Simulation summary

We ran hybrid DFT (HSE06) on V_O+NH near the interface of amorphous La2O3 on amorphous SiO2 (1.8 angstroms inside the La2O3 (amorphous) from interface 1) (remark: one site in one model; a metastable level; the passivant doesn't stay bonded at the defect; its depth differs with its charge; this method missed its lab check) and found that its thermodynamic transition level ε(-1/-2) relative to the valence band maximum of amorphous La2O3 is 3.60 eV.
When a-La2O3/a-HfO2 interface with a nearby oxygen vacancy (distance to interface 1 = 2.3 Å, in a-La2O3, La coordination number 4) is calculated with DFT (r2SCAN) (remark: one site in one model; a metastable level in HSE06; the glass itself may hold the carrier; a lower electronic state wasn't relaxed; includes a wider rearrangement of the stack; the same calculation in HSE06 missed its lab check), the thermodynamic transition level ε(+1/0) relative to the valence band maximum of amorphous La2O3 is 3.06 eV.